Calculated properties

[VASP (PBEsol with hybrid band edges)] 4H-SiC, doped with 10^18.9 cm⁻³ Al, grown at 1525 °C with anion share 0.8: log₁₀ of the free-hole density nh in cm⁻³ = 16.54, acceptor binding energy = 0.354 eV, log10 of the compensating charge density in cm⁻³ = 15.57, dopant supersaturation = -0.226 eV
[VASP (PBEsol)] GaAs, doped with 10^18.2 cm⁻³ Be, grown at 550 °C with anion share 0.55 and 10^−1 bar of hydrogen, annealed at 400 °C: log₁₀ of the free-hole density nh in cm⁻³ = 18.20, acceptor binding energy = 0.0202 eV, dopant supersaturation = -0.775 eV
[VASP (PBEsol)] ZnTe doped to 10^16.55 cm⁻³ with lithium and grown at 450 °C with the anion chemical potential a fraction 1 of the way from the anion-poor to the anion-rich limit: log₁₀ of the free-hole density nh in cm⁻³ = 17.80, acceptor binding energy = 0.0447 eV, log10 dopant solubility [cm^-3] = 19.87, dopant supersaturation = -0.732 eV
[VASP (PBEsol with hybrid band edges)] GaP doped to 10^18.75 cm⁻³ with zinc, grown at 550 °C in 10^−3.5 bar of hydrogen with the anion chemical potential a fraction 0.5 of the way from the anion-poor to the anion-rich limit, and subsequently annealed at 350 °C: log₁₀ of the free-hole density nh in cm⁻³ = 18.11, acceptor binding energy = 0.0451 eV, log10 of the compensating charge density in cm⁻³ = 18.11, dopant supersaturation = 0.0244 eV
[our DFT code (r²SCAN)] indium-doped silicon grown at 1050 °C with a dopant concentration of 10^18 cm⁻³: log₁₀ of the free-hole density nh in cm⁻³ = 17.69, log10 dopant solubility [cm^-3] = 17.96, dopant supersaturation = 0.0122 eV
[VASP (PBEsol with hybrid band edges)] Si–30% Ge alloy with boron doping of 10^19.8 cm⁻³, grown at 650 °C under a hydrogen partial pressure of 10^−2 bar and post-annealed at 375 °C: log₁₀ of the free-hole density nh in cm⁻³ = 19.80, acceptor binding energy = 0.0213 eV, dopant supersaturation = 0.456 eV
[VASP (PBEsol with hybrid band edges)] BP doped to 10^18.2 cm⁻³ with beryllium and grown at 1100 °C with the anion chemical potential a fraction 0.45 of the way from the anion-poor to the anion-rich limit: log₁₀ of the free-hole density nh in cm⁻³ = 17.96, acceptor binding energy = 0.0792 eV, log10 of the compensating charge density in cm⁻³ = 13.2, dopant supersaturation = -0.398 eV
[VASP (PBEsol with hybrid band edges)] gallium-doped germanium grown at 900 °C with a dopant concentration of 10^20.17 cm⁻³: log₁₀ of the free-hole density nh in cm⁻³ = 20.17, acceptor binding energy = 0.00817 eV, log10 dopant solubility [cm^-3] = 20.67, dopant supersaturation = -0.364 eV
[VASP (PBEsol with hybrid band edges)] CuI doped to 10^16 cm⁻³ with sodium and grown at 350 °C with the anion chemical potential a fraction 0.74 of the way from the anion-poor to the anion-rich limit: log₁₀ of the free-hole density nh in cm⁻³ = 19.13, acceptor binding energy = 0.150 eV, log10 dopant solubility [cm^-3] = 17.27, dopant supersaturation = -0.157 eV
[our DFT code (r²SCAN)] GaSb doped to 10^19.55 cm⁻³ with beryllium and grown at 630 °C with the anion chemical potential a fraction 0.7 of the way from the anion-poor to the anion-rich limit: log₁₀ of the free-hole density nh in cm⁻³ = 19.55, log10 of the compensating charge density in cm⁻³ = 13.22, log10 dopant solubility [cm^-3] = 20.47, dopant supersaturation = -0.467 eV
[VASP (PBEsol)] ZnTe doped to 10^17.5 cm⁻³ with antimony and grown at 320 °C with the anion chemical potential a fraction 0 of the way from the anion-poor to the anion-rich limit: log₁₀ of the free-hole density nh in cm⁻³ = 17.36, log10 dopant solubility [cm^-3] = 18.62, dopant supersaturation = -0.242 eV
[HSE06 defect energies in mass-action equilibrium] CuScO₂:Mg (N_Mg = 10^19.8 cm⁻³, T_growth = 1080 °C, anion share = 0.6, Cu share = 1): log₁₀ of the free-hole density nh in cm⁻³ = 19.02, log10 of the compensating charge density in cm⁻³ = 17.23, log10 dopant solubility [cm^-3] = 20.15, dopant supersaturation = -0.161 eV
[VASP (PBEsol)] Ge with 50% Si, doped with 10^17.9 cm⁻³ Ga, grown at 750 °C: log₁₀ of the free-hole density nh in cm⁻³ = 18.23, acceptor binding energy = 0.0221 eV, log10 dopant solubility [cm^-3] = 20.52, dopant supersaturation = -0.842 eV
[VASP (PBEsol with hybrid band edges)] GaSb doped to 10^20.4 cm⁻³ with zinc and grown at 700 °C with the anion chemical potential a fraction 0.8 of the way from the anion-poor to the anion-rich limit: log₁₀ of the free-hole density nh in cm⁻³ = 20.39, acceptor binding energy = 0.0107 eV, log10 dopant solubility [cm^-3] = 20.44, dopant supersaturation = -0.0248 eV
[VASP (PBEsol)] MoS₂ doped to 10^16.8 cm⁻³ with niobium and grown at 675 °C with the anion chemical potential a fraction 0.1 of the way from the anion-poor to the anion-rich limit: log₁₀ of the free-hole density nh in cm⁻³ = 16.69, dopant supersaturation = -0.953 eV
[our DFT code (r²SCAN)] SnS doped to 10^18.8 cm⁻³ with sodium and grown at 400 °C with the anion chemical potential a fraction 1 of the way from the anion-poor to the anion-rich limit: log₁₀ of the free-hole density nh in cm⁻³ = 19.80, acceptor binding energy = 0.00141 eV, dopant supersaturation = -0.321 eV
[our DFT code (r²SCAN)] SnS grown at 300 °C with anion share 0.85, incorporating 10% SnSe and 10^17.8 sodium atoms per cm³: log₁₀ of the free-hole density nh in cm⁻³ = 19.29, dopant supersaturation = -0.401 eV
[our DFT code (r²SCAN)] B-doped diamond (C) with a dopant concentration of 10^19.4 cm⁻³, annealed at 600 °C after growth at 1700 °C and a hydrogen pressure of 10^−1 bar (remark: hydrogen from H2 or its compound with the anion, whichever gives it the lower chemical potential): log₁₀ of the free-hole density nh in cm⁻³ = 18.35, log10 dopant solubility [cm^-3] = 20.28, dopant supersaturation = -0.762 eV
[our DFT code (r²SCAN)] GaAs, doped with 10^19.12 cm⁻³ Zn, grown at 1000 °C with anion share 0.2: log₁₀ of the free-hole density nh in cm⁻³ = 19.12, log10 dopant solubility [cm^-3] = 20.45, dopant supersaturation = -0.724 eV
[our DFT code (r²SCAN)] BAs doped to 10^18.78 cm⁻³ with beryllium, grown at 700 °C in 10^−1 bar of hydrogen with the anion chemical potential a fraction 0.5 of the way from the anion-poor to the anion-rich limit, and subsequently annealed at 700 °C: log₁₀ of the free-hole density nh in cm⁻³ = 18.78, log10 dopant solubility [cm^-3] = 19.00, dopant supersaturation = -0.0873 eV
[VASP (PBEsol)] Si, doped with 10^20.12 cm⁻³ B and 10^19.1 cm⁻³ Sb, grown at 800 °C: log₁₀ of the free-hole density nh in cm⁻³ = 20.08, log10 of the compensating charge density in cm⁻³ = 18.43, log10 dopant solubility [cm^-3] = 19.55, dopant supersaturation = 0.190 eV
[VASP (PBEsol with hybrid band edges)] CdTe doped to 10^17.75 cm⁻³ with phosphorus and grown at 1000 °C with the anion chemical potential a fraction 0.65 of the way from the anion-poor to the anion-rich limit: log₁₀ of the free-hole density nh in cm⁻³ = 17.66, log10 of the compensating charge density in cm⁻³ = 16.31, dopant supersaturation = -0.259 eV
[our DFT code (r²SCAN)] Si, doped with 10^20.35 cm⁻³ Ga, grown at 900 °C: log₁₀ of the free-hole density nh in cm⁻³ = 20.35, log10 dopant solubility [cm^-3] = 20.09, dopant supersaturation = 0.131 eV
[our DFT code (r²SCAN)] SnO, doped with 10^19.56 cm⁻³ Na and 10^19.4 cm⁻³ Pb, grown at 300 °C with anion share 1: log₁₀ of the free-hole density nh in cm⁻³ = 19.60, log10 dopant solubility [cm^-3] = 19.14, dopant supersaturation = 0.0718 eV